Calculations on the etch step (*Ge)2(*GeH)Ge(SH) + H2O(g) + H2O(g) → (*Ge)2(*GeH)Ge(OH) + H2O(g) + H2S(g) (H2O replacing SH, with a second H2O as the proton's relay) on Ge(100)-(2×1) bearing one H and one SH per dimer, with the SH groups lined up along one side of the row (at a site where one Ge atom starts bonded to S at 2.26, Ge at 2.45, Ge at 2.46, Ge at 2.50 Å, 1.28 nm² cell) with transition-state theory on r²SCAN+rVV10 (remark: this method missed its lab check on barriers; the products lie above the transition state) yield a log10(k/s⁻¹) from the adsorbed state at 25 °C of -8.3, a log10(k/s⁻¹) from the adsorbed state at 250 °C of 0.1 and a log10(k/s⁻¹) from the adsorbed state at 600 °C of 4.6. Calculations on H2 adsorbed on Al/Ir-terminated IrAl(110) precovered with 8.8 CH3 per nm² (1.02 nm² cell) with optB88-vdW//rev-vdW-DF2 (remark: the same calculation in rev-vdW-DF2 missed its lab check on clean surfaces; it may split as it lands) yield a weakening of adsorption relative to the clean surface (positive if weaker) of -0.02 eV.